{"compound": "Mg2AuGaSe4", "space_group": "I-42m", "system": "(100) surface, 11.9 Å film", "method": "DFT-LDA", "E_vac − E_VBM [eV]": 6.0}
{"compound": "BaSn2O3", "space_group": "C2/c", "system": "(110) surface, 15.0 Å film", "method": "HSE06 hybrid DFT", "E_vac − E_VBM [eV]": 4.6}
{"compound": "K2NaSbO4", "space_group": "I-4", "system": "(100) surface, 12.2 Å film", "method": "HISS+SOC", "E_vac − E_VBM [eV]": 7.9}
{"compound": "SnGe₂SeTe₂", "space_group": "Cm, #8", "system": "(010) facet, t_film = 8.4 Å", "method": "optB86b-vdW", "E_vac − E_VBM [eV]": 4.6}
{"compound": "SnSi6C", "space_group": "Cm", "system": "(010) surface, 3.6 Å film", "method": "HSEsol", "E_vac − E_VBM [eV]": 5.1}
{"compound": "YHOSe", "space_group": "P21/m", "system": "(010) surface, 9.9 Å film", "method": "HISS", "E_vac − E_VBM [eV]": 5.7}
{"compound": "BiLaO₃", "space_group": "P2₁/c, #14", "system": "(010) facet, t_film = 6.3 Å", "method": "HSE06 hybrid DFT", "E_vac − E_VBM [eV]": 5.6}
{"compound": "SnRhZrLi", "space_group": "F-43m, #216", "system": "(110) facet, t_film = 6.8 Å", "method": "HISS+SOC", "E_vac − E_VBM [eV]": 3.3}
{"compound": "NiMnF₆", "space_group": "R-3, #148", "system": "(11-20) facet, t_film = 9.9 Å", "method": "HISS", "E_vac − E_VBM [eV]": 9.8}
{"compound": "Al₂GaInP₄", "space_group": "I-42m, #121", "system": "(100) facet, t_film = 5.6 Å", "method": "DFT (PBEsol)", "E_vac − E_VBM [eV]": 5.3}
{"compound": "RbCl₂", "space_group": "I4/mmm, #139", "system": "(100) facet, t_film = 4.5 Å", "method": "DFT-LDA", "E_vac − E_VBM [eV]": 6.4}
{"compound": "AlInSe₂", "space_group": "P-1, #2", "system": "(100) facet, t_film = 9.9 Å", "method": "WC", "E_vac − E_VBM [eV]": 4.8}
{"compound": "GeTe₂ (germanium ditelluride)", "space_group": "C2/c, #15", "system": "(001) facet, t_film = 11.5 Å", "method": "HSE12s", "remark": "doubtful: this k-mesh is coarse for a metal", "E_vac − E_VBM [eV]": 5.8}
{"compound": "Si (silicon)", "space_group": "C2/m, #12", "system": "(110) facet, H-terminated 10.8 Å slab", "method": "rVV10", "E_vac − E_VBM [eV]": 5.4}
{"compound": "BiCdBaF", "system": "(100) thin film, ≈9-Å-thick layer with the outermost Bi substituted by Sb, indices in the ordered crystal's lattice basis", "method": "r2SCAN meta-GGA", "E_vac − E_VBM [eV]": 3.0}
{"compound": "Ga₂TeSe", "space_group": "P6₃mc, #186", "system": "2D sheet, thickness of 3 layers", "method": "rev-vdW-DF2", "remark": "doubtful", "E_vac − E_VBM [eV]": 5.7}